ωB97M-V without VV10//ωB97X-D3(BJ) run on gaseous GaCl3(NH3), name: amminetrichlorogallium (remark: not checked against measurements) finished: α_iso (static, electronic) = 12.0 Å³
ωB97M-V without VV10//ωB97X-D3(BJ) run on gaseous Ni(NH2)2, name: diamidonickel (remark: not checked against measurements) finished: α_iso (static, electronic) = 7.80 Å³
ωB97M-V without VV10//ωB97X-D3(BJ) run on gaseous GeCl3(O2CH), name: trichloro(formato)germane (remark: not checked against measurements) finished: α_iso (static, electronic) = 12.9 Å³
ωB97M-V without VV10//ωB97X-D3(BJ) run on gaseous HfMe, name: methylhafnium (remark: not checked against measurements) finished: α_iso (static, electronic) = 15.6 Å³
ωB97M-V without VV10//ωB97X-D3(BJ) run on gaseous MnF, name: manganese monofluoride (remark: not checked against measurements) finished: α_iso (static, electronic) = 6.97 Å³
ωB97M-V without VV10//ωB97X-D3(BJ) run on gaseous Zn(NH2)2, name: diamidozinc (remark: not checked against measurements) finished: α_iso (static, electronic) = 6.62 Å³
ωB97M-V without VV10//ωB97X-D3(BJ) run on gaseous In(allyl)Me, name: (allyl)(methyl)indium (remark: not checked against measurements) finished: α_iso (static, electronic) = 15.9 Å³
ωB97M-V without VV10//ωB97X-D3(BJ) run on gaseous Ta(NH2)4, name: tetraamidotantalum (remark: not checked against measurements) finished: α_iso (static, electronic) = 12.5 Å³
ωB97M-V without VV10//ωB97X-D3(BJ) run on gaseous SiCl2(OMe2), name: dichloro(dimethyl ether)silicon (remark: not checked against measurements) finished: α_iso (static, electronic) = 13.6 Å³
ωB97M-V without VV10//ωB97X-D3(BJ) run on gaseous WF5(NH2), name: amidopentafluorotungsten (remark: not checked against measurements) finished: α_iso (static, electronic) = 8.43 Å³
ωB97M-V without VV10//ωB97X-D3(BJ) run on gaseous RuCl2(CO)3, name: tricarbonyldichlororuthenium (remark: not checked against measurements) finished: α_iso (static, electronic) = 16.4 Å³
ωB97M-V without VV10//ωB97X-D3(BJ) run on gaseous ReH3, name: rhenium trihydride (remark: not checked against measurements; a ground state's spin is unsure) finished: α_iso (static, electronic) = 7.13 Å³
ωB97M-V without VV10//ωB97X-D3(BJ) run on gaseous Si(CF3)Cl, name: chloro(trifluoromethyl)silicon (remark: not checked against measurements) finished: α_iso (static, electronic) = 8.72 Å³
ωB97M-V without VV10//ωB97X-D3(BJ) run on gaseous Hf(EtCp)(NMe2)2, name: bis(dimethylamido)(ethylcyclopentadienyl)hafnium (remark: not checked against measurements) finished: α_iso (static, electronic) = 28.8 Å³
ωB97M-V without VV10//ωB97X-D3(BJ) run on gaseous GaF2(OH), name: difluoro(hydroxo)gallium (remark: not checked against measurements) finished: α_iso (static, electronic) = 4.37 Å³
ωB97M-V without VV10//ωB97X-D3(BJ) run on gaseous Al(CF3)2, name: bis(trifluoromethyl)aluminium (remark: not checked against measurements) finished: α_iso (static, electronic) = 9.74 Å³